First-principles data

GaSiZr₆ (P6̄m2, No. 187)
functional: r²SCAN
reflectance at 589 nm: 56.23 %
refractive index at 589 nm: 3.446
extinction coefficient at 589 nm: 3.424
refractive index at 193 nm: 1.674
extinction coefficient at 193 nm: 2.559

BaO4 (P2/m)
functional: r2SCAN+D3(BJ)
reflectance at 589 nm: 53.39 %
refractive index at 589 nm: 0.195
extinction coefficient at 589 nm: 0.494
refractive index at 193 nm: 1.715
extinction coefficient at 193 nm: 0.540

La5CoSn (P4/mmm), -3.6% biaxial strain in the (001) plane, other dimensions held
functional: GGA-PBEsol
reflectance at 589 nm: 63.79 %
refractive index at 589 nm: 2.888
extinction coefficient at 589 nm: 4.097
refractive index at 193 nm: 0.912
extinction coefficient at 193 nm: 2.149

GeS (germanium monosulfide) (Pmma, No. 51)
functional: LDA
reflectance at 589 nm: 21.78 %
refractive index at 589 nm: 2.720
extinction coefficient at 589 nm: 0.268
refractive index at 193 nm: 1.724
extinction coefficient at 193 nm: 2.551
expt.: GeS (Pnma): refractive index = 3.267 (at 589 nm)

ordered SrNiGe₀.₅Si₀.₅ (P4mm, No. 99)
functional: vdW-DF2
reflectance at 589 nm: 49.61 %
refractive index at 589 nm: 1.541
extinction coefficient at 589 nm: 2.404
refractive index at 193 nm: 1.403
extinction coefficient at 193 nm: 1.543

ClH₃Pb₂ (P3̄m1, No. 164), cell parameters taken from Pb₂H₃Br
functional: GGA-PBEsol
reflectance at 589 nm: 42.99 %
refractive index at 589 nm: 3.813
extinction coefficient at 589 nm: 1.894
refractive index at 193 nm: 0.952
extinction coefficient at 193 nm: 2.115

ZrNi2As2 (I4/mmm)
functional: r²SCAN
reflectance at 589 nm: 52.92 %
refractive index at 589 nm: 2.840
extinction coefficient at 589 nm: 3.064
refractive index at 193 nm: 1.788
extinction coefficient at 193 nm: 2.088

C₂CoHf (P4/nmm, No. 129)
functional: SOGGA
reflectance at 589 nm: 50.14 %
refractive index at 589 nm: 3.416
extinction coefficient at 589 nm: 2.811
refractive index at 193 nm: 1.902
extinction coefficient at 193 nm: 2.235

Ga3AlN2Sb2 (Pm)
functional: SCAN+rVV10
reflectance at 589 nm: 52.41 %
refractive index at 589 nm: 2.091
extinction coefficient at 589 nm: 2.832
refractive index at 193 nm: 1.327
extinction coefficient at 193 nm: 1.996

Cd3Ga3Si2SbO14 (P321)
functional: G0W0+BSE
reflectance at 589 nm: 9.832 %
refractive index at 589 nm: 1.914

Ag₃Mg (Pmmn, No. 59)
functional: r²SCAN
reflectance at 589 nm: 89.48 %
extinction coefficient at 589 nm: 4.418
extinction coefficient at 193 nm: 1.354

Mo₃Nb₅ (P4/mmm, No. 123), at p = 5 GPa
functional: r²SCAN
reflectance at 589 nm: 59.65 %
refractive index at 589 nm: 3.485
extinction coefficient at 589 nm: 3.799
refractive index at 193 nm: 0.995
extinction coefficient at 193 nm: 3.098

Nb3Ru (Pm-3n)
functional: r²SCAN
reflectance at 589 nm: 66.51 %
extinction coefficient at 589 nm: 4.817
refractive index at 193 nm: 1.428
extinction coefficient at 193 nm: 2.874

Si₅TaTi₄ (P4/mmm, No. 123)
functional: r²SCAN
reflectance at 589 nm: 67.52 %
refractive index at 589 nm: 2.311
extinction coefficient at 589 nm: 4.183
refractive index at 193 nm: 1.837
extinction coefficient at 193 nm: 2.742

C₅Mo₂Si₂W (P3m1, No. 156)
functional: GGA-PBEsol
reflectance at 589 nm: 38.05 %
refractive index at 589 nm: 2.897
refractive index at 193 nm: 1.949
extinction coefficient at 193 nm: 1.857

CoFeZr₄ (I422, No. 97)
functional: MVS
reflectance at 589 nm: 61.11 %
refractive index at 589 nm: 3.228
extinction coefficient at 589 nm: 3.915
refractive index at 193 nm: 1.070
extinction coefficient at 193 nm: 2.331